Computed values

[LDA] zinc blende GaN with Mg on 16.7% of the cation sites and Ge on 16.7% of the cation sites, stress-free, one quasi-random Ga32Mg8Ge8N48 cell (remark: not checked against measurements): lattice parameter a = 4.478 Å
[PBEsol] BAs in F-43m, under a constant hydrostatic pressure of 4 GPa: lattice parameter a = 4.724 Å; vs measured: BAs (F-43m) at ambient pressure: a = 4.777 Å
[r2SCAN+rVV10] KNbO3 perovskite, R3m film in (111) orientation, strained -2% along both in-plane directions, a ≤ b ≤ c in the pseudocubic basis (remark: not checked against measurements): lattice parameter a = 3.974 Å, cell length b = 3.974 Å, cell length c = 3.974 Å, cell volume per formula unit = 62.69 Å^3, mean metal–anion–metal bridging angle between octahedra = 172.1 °, maximum deviation of the cell angles from 90° = 1.3 °
[LDA] rock salt AlN with Ga on 4.17% of the cation sites and Gd on 4.17% of the cation sites, stress-free, one quasi-random Al44Ga2Gd2N48 cell (remark: not checked against measurements): lattice parameter a = 4.075 Å
[LDA] Pca2₁ ZrO2 with Y on 6.25% and V on 6.25% of the cation sites, zero stress, one Zr28Y2V2O64 special quasirandom structure (SQS) (remark: not checked against measurements): lattice parameter a = 5.234 Å, b-axis length = 5.012 Å, c-axis length = 5.044 Å
[r2SCAN] layered hexagonal phase of AlN containing calcium at 16.7% and titanium at 16.7% of the cation sites, constrained to stay flat, on a wurtzite-phase (0001) template at +2% epitaxial strain, single quasirandom Al32Ca8Ti8N48 supercell (remark: not checked against measurements): lattice parameter a = 3.319 Å, c-axis length = 4.468 Å
[LDA] planar-constrained layered hexagonal phase of Al0.67Sc0.33N with 2.08% of the cations replaced by Hf and 2.08% of the anions by C, zero stress, one Al31Sc16HfCN47 special quasirandom structure (SQS) (remark: not checked against measurements): lattice parameter a = 3.419 Å, c-axis length = 4.249 Å
[LDA] perovskite-type CaTiO3 with 2 In on the Ti sublattice and 1 vacancy on the O sublattice per 8 formula units, lowest-energy config. found, stress = 0, SG P1, pseudocubic a ≤ b ≤ c (remark: not checked against measurements): lattice parameter a = 3.800 Å, cell length b = 3.826 Å, cell length c = 3.842 Å, cell volume per formula unit = 55.84 Å^3, mean metal–anion–metal bridging angle between octahedra = 149.4 °, maximum deviation of the cell angles from 90° = 1.6 °
[HSE06] wurtzite ZnS doped with 4.17% Cd on the cation sites, zero stress, one Zn46Cd2S48 special quasirandom structure (SQS) (remark: not checked against measurements): lattice parameter a = 3.848 Å, c-axis length = 6.299 Å
[r2SCAN+rVV10] perovskite cell of 8 SrHfO3 units with 2 of its hafnium atoms replaced by tin, one stress-free SQS supercell, P21/m symmetry, a_pc ≤ b_pc ≤ c_pc (remark: not checked against measurements): lattice parameter a = 4.065 Å, cell length b = 4.066 Å, cell length c = 4.067 Å, cell volume per formula unit = 67.22 Å^3, mean metal–anion–metal bridging angle between octahedra = 158.0 °, maximum deviation of the cell angles from 90° = 0.2 °
[r2SCAN+rVV10] zinc blende Al0.75Sc0.25N with Hf on 4.17% of the cation sites and C on 4.17% of the anion sites, stress-free, one quasi-random Al34Sc12Hf2C2N46 cell (remark: not checked against measurements): lattice parameter a = 4.522 Å
[PBEsol] planar-constrained layered hexagonal phase of Al0.67Sc0.33N with 8.33% of the cations replaced by Si and 8.33% of the anions by C, zero stress, one Al28Sc16Si4C4N44 special quasirandom structure (SQS) (remark: not checked against measurements): lattice parameter a = 3.420 Å, c-axis length = 4.309 Å